Calculated properties

Calculations on a wurtzite-phase ZnO (0001) layer between two grounded N-terminated TaN (111) contacts (8 cation layers thick, rock-salt TaN strained to match the film, abrupt interfaces, single domain) with PBEsol on r²SCAN+rVV10 geometries (remark: the same calculation in HSE06 missed its lab check; an electrode reconstructed; sensitive to the k-mesh; carriers spilled into the film in r2SCAN+rVV10, so barriers and fields reflect a pinned band edge, not the interface) yield an n-type SBH (polarization away from the interface) of -0.97 eV, a Φ$_n$ (P pointing toward the interface) of -0.39 eV, a hole barrier Φ$_h$ at the interface with negative bound polarization charge of 1.68 eV and a hole Schottky barrier height with polarization pointing toward the interface of 1.10 eV.

Calculations on a wurtzite-type GaN(0001) layer contacted on both sides by grounded RhAl(110) electrodes (t$_{FE}$ = 8 cation layers, RhAl (CsCl type) strained to match the FE, single domain, abrupt metal/FE interfaces) with HSE06 band edges on the r²SCAN+rVV10 line-up (remark: this method missed its lab check; the electrode is strained by up to 7.4%; in GaN, electron barriers came out too high and hole barriers too low) yield an n-type SBH (polarization away from the interface) of 0.94 eV, a Φ$_n$ (P pointing toward the interface) of 1.72 eV, a hole barrier Φ$_h$ at the interface with negative bound polarization charge of 2.30 eV and a hole Schottky barrier height with polarization pointing toward the interface of 1.52 eV.

With PBEsol with a finer k-mesh on r²SCAN+rVV10 geometries, we obtain for a wurtzite-phase GaN (0001) layer between two grounded Hf-terminated HfN (111) contacts (8 cation layers thick, rock-salt HfN strained to match the film, single domain) (remark: the same calculation in HSE06 missed its lab check; an interface reacted; a band edge is near the Fermi level in r2SCAN+rVV10, so carriers may spill into the film; in GaN, electron barriers came out too high and hole barriers too low) an n-type SBH (polarization away from the interface) of 1.03 eV, a Φ$_n$ (P pointing toward the interface) of -0.11 eV, a hole barrier Φ$_h$ at the interface with negative bound polarization charge of 0.91 eV and a hole Schottky barrier height with polarization pointing toward the interface of 2.05 eV.

With spin-polarized r²SCAN+rVV10 on geometries relaxed without spin, we obtain for a short-circuited TiN(111)/Hf$_{0.5}$Zr$_{0.5}$O$_2$(001)/TiN(111) capacitor with a polar Pca2_1 film and Ti-terminated electrodes (8 cation planes thick, ordered alloy, rock-salt TiN strained to fit the film, abrupt single-domain model, polarization counted from cubic fluorite, with 1/2 O removed for each outermost cation at its top interface, polarized away from the top interface) (remark: the same calculation in HSE06 missed its lab check; the film became distorted at an interface) an n-type SBH (polarization away from the interface) of 1.02 eV, a Φ$_n$ (P pointing toward the interface) of 0.50 eV, a hole barrier Φ$_h$ at the interface with negative bound polarization charge of 3.56 eV and a hole Schottky barrier height with polarization pointing toward the interface of 4.07 eV.

Calculations on a metal-ferroelectric-metal stack of (111)-oriented Pca2_1 Hf$_{0.5}$Zr$_{0.5}$O$_2$ and Pd(111) electrodes at zero bias (6-cation-layer film, cation-ordered, fcc Pd electrodes strained to the film's lattice, monodomain, sharp interfaces, polarization referenced to the cubic fluorite phase) with HSE06 band edges on the r²SCAN+rVV10 line-up (remark: this method missed its lab check) yield an n-type SBH (polarization away from the interface) of 2.78 eV, a Φ$_n$ (P pointing toward the interface) of 2.60 eV, a hole barrier Φ$_h$ at the interface with negative bound polarization charge of 2.97 eV and a hole Schottky barrier height with polarization pointing toward the interface of 3.15 eV.

With PBEsol with a finer k-mesh on r²SCAN+rVV10 geometries, we obtain for a shorted capacitor of wurtzite Al0.67Sc0.33N (0001) between Ti-ended TiN(111) electrodes (8 cation planes thick, ordered alloy with zigzag chains of the rarer cation, at +2% biaxial strain, rock-salt TiN strained to fit the film, abrupt single-domain model) (remark: the same calculation in HSE06 missed its lab check; a band edge may be pinned at the Fermi level) an n-type SBH (polarization away from the interface) of 0.30 eV, a Φ$_n$ (P pointing toward the interface) of 1.23 eV, a hole barrier Φ$_h$ at the interface with negative bound polarization charge of 2.27 eV and a hole Schottky barrier height with polarization pointing toward the interface of 1.34 eV.

Calculations on a shorted capacitor of tetragonal (P4mm) BaTiO3 (001) between Pt(001) electrodes (17 cation planes thick, ending in TiO2, at -2% biaxial strain, fcc Pt strained to fit the film, abrupt single-domain model) with LDA on r²SCAN+rVV10 geometries (remark: the same calculation in HSE06 missed its lab check; sensitive to the k-mesh; carriers spilled into the film in r2SCAN+rVV10, so barriers and fields reflect a pinned band edge, not the interface) yield an n-type SBH (polarization away from the interface) of 0.37 eV, a Φ$_n$ (P pointing toward the interface) of -0.27 eV, a hole barrier Φ$_h$ at the interface with negative bound polarization charge of 1.43 eV and a hole Schottky barrier height with polarization pointing toward the interface of 2.08 eV.

Calculations on a tetragonal P4mm PbTiO$_3$(001) ferroelectric capacitor with Pd(001) electrodes under short-circuit boundary conditions (16 cation planes thick, ending in TiO2 below and PbO above, fcc Pd strained to fit the film, abrupt single-domain model, polarized toward the top interface) with TASK on r²SCAN+rVV10 geometries (remark: the same calculation in HSE06 missed its lab check) yield an n-type SBH (polarization away from the interface) of 1.40 eV, a Φ$_n$ (P pointing toward the interface) of 0.78 eV, a hole barrier Φ$_h$ at the interface with negative bound polarization charge of 1.13 eV and a hole Schottky barrier height with polarization pointing toward the interface of 1.76 eV.

With PBEsol with a finer k-mesh on r²SCAN+rVV10 geometries, we obtain for a shorted capacitor of polar (Pca21) ZrO2 (001) between Ta(110) electrodes (8 cation planes thick, bcc Ta strained to fit the film, abrupt single-domain model, polarization counted from cubic fluorite) (remark: the same calculation in HSE06 missed its lab check) an n-type SBH (polarization away from the interface) of 0.89 eV, a Φ$_n$ (P pointing toward the interface) of 1.05 eV, a hole barrier Φ$_h$ at the interface with negative bound polarization charge of 2.98 eV and a hole Schottky barrier height with polarization pointing toward the interface of 2.82 eV.

Calculations on a short-circuited Ru(0001)/HfO$_2$(001)/Ru(0001) capacitor with a polar Pca2_1 film (single-domain film of 8 cation planes, atomically sharp contacts to hcp ruthenium strained to match it, polarization with respect to the cubic fluorite phase) with LDA on r²SCAN+rVV10 geometries (remark: the same calculation in HSE06 missed its lab check; the electrode is strained by up to 6.4%) yield an n-type SBH (polarization away from the interface) of 2.09 eV, a Φ$_n$ (P pointing toward the interface) of 2.28 eV, a hole barrier Φ$_h$ at the interface with negative bound polarization charge of 2.24 eV and a hole Schottky barrier height with polarization pointing toward the interface of 2.05 eV.

Calculations on a short-circuited Mo(110)/Hf$_{0.5}$Zr$_{0.5}$O$_2$(001)/Mo(110) capacitor with a polar Pca2_1 film (t = 8 cation layers, ordered alloy, bcc Mo strained to film, monodomain, abrupt interfaces, P = 0 for cubic fluorite, +1/2 F per outermost cation at top interface, P down (away from top)) with LDA on r²SCAN+rVV10 geometries (remark: the same calculation in HSE06 missed its lab check) yield an n-type SBH (polarization away from the interface) of 1.11 eV, a Φ$_n$ (P pointing toward the interface) of 1.23 eV, a hole barrier Φ$_h$ at the interface with negative bound polarization charge of 2.86 eV and a hole Schottky barrier height with polarization pointing toward the interface of 2.75 eV.

Calculations on a shorted capacitor of wurtzite Al0.67Sc0.33N (0001) between Hf-ended HfN(111) electrodes (8 cation planes thick, ordered alloy with zigzag chains of the rarer cation, rock-salt HfN strained to fit the film, abrupt single-domain model) with self-consistent HSE06 on r²SCAN+rVV10 geometries (remark: the same calculation in HSE06 missed its lab check; a band edge is near the Fermi level in r2SCAN+rVV10, so carriers may spill into the film; a hybrid is unreliable in the metal) yield an n-type SBH (polarization away from the interface) of 1.05 eV, a Φ$_n$ (P pointing toward the interface) of 0.44 eV, a hole barrier Φ$_h$ at the interface with negative bound polarization charge of 3.04 eV and a hole Schottky barrier height with polarization pointing toward the interface of 3.66 eV.

Calculations on the Pt(111)/wz-Al$_{0.86}$Sc$_{0.14}$N(0001)/Pt(111) heterostructure under short-circuit conditions (8-cation-layer monodomain film, zigzag-chain ordering of the minority cation, abrupt interfaces, face-centered cubic platinum strained to match) with PBEsol on r²SCAN+rVV10 geometries (remark: the same calculation in HSE06 missed its lab check) yield an n-type SBH (polarization away from the interface) of 2.10 eV, a Φ$_n$ (P pointing toward the interface) of 2.31 eV, a hole barrier Φ$_h$ at the interface with negative bound polarization charge of 1.33 eV and a hole Schottky barrier height with polarization pointing toward the interface of 1.12 eV.

Calculations on a shorted capacitor of polar (Pca21) Hf0.5Zr0.5O2 (001) on Ti-ended TiN(111) and under W(110) (8 cation planes thick, ordered alloy, rock-salt TiN and bcc W strained to fit the film, abrupt single-domain model, polarization counted from cubic fluorite, polarized toward the top interface) with r²SCAN+rVV10 (remark: the same calculation in HSE06 missed its lab check) yield an n-type SBH (polarization away from the interface) of 1.13 eV, a Φ$_n$ (P pointing toward the interface) of 1.88 eV, a hole barrier Φ$_h$ at the interface with negative bound polarization charge of 3.50 eV and a hole Schottky barrier height with polarization pointing toward the interface of 2.75 eV.

Calculations on a shorted capacitor of tetragonal (P4mm) BaTiO3 (001) between SrO-ended SrRuO3(001) electrodes (17 cation planes thick, ending in TiO2, cubic perovskite SrRuO3 strained to fit the film, abrupt single-domain model, with Zr in place of all the outermost cations at its top interface, polarized toward the top interface) with PBEsol with a finer k-mesh on r²SCAN+rVV10 geometries (remark: the same calculation in HSE06 missed its lab check) yield an n-type SBH (polarization away from the interface) of 0.94 eV, a Φ$_n$ (P pointing toward the interface) of 0.39 eV, a hole barrier Φ$_h$ at the interface with negative bound polarization charge of 0.87 eV and a hole Schottky barrier height with polarization pointing toward the interface of 1.43 eV.

With RPBE on r²SCAN+rVV10 geometries, we obtain for a tetragonal P4mm BaTiO$_3$(001) ferroelectric capacitor with Al(001) electrodes under short-circuit boundary conditions (16 cation planes thick, ending in TiO2 below and BaO above, fcc Al strained to fit the film, abrupt single-domain model, polarized away from the top interface) (remark: the same calculation in HSE06 missed its lab check; an electrode reconstructed; carriers spilled into the film in r2SCAN+rVV10, so barriers and fields reflect a pinned band edge, not the interface) an n-type SBH (polarization away from the interface) of -0.42 eV, a Φ$_n$ (P pointing toward the interface) of -0.14 eV, a hole barrier Φ$_h$ at the interface with negative bound polarization charge of 2.32 eV and a hole Schottky barrier height with polarization pointing toward the interface of 2.03 eV.